Simulation summary

compound  symmetry  system  functional  volume per atom [Å³/atom]
tetragonal ZrIrAuZn  I-4m2, tetragonal  -  vdW-DF-cx  16.1
rhombohedral Si5C2Ge3  R3m, rhombohedral  pressurized to 6 GPa  PBEsol  15.4
monoclinic Be2Hg2Se3S  Pm, monoclinic  -  PBEsol  21.3
orthorhombic TiVMo2N2  Imm2, orthorhombic  -  vdW-DF  12.0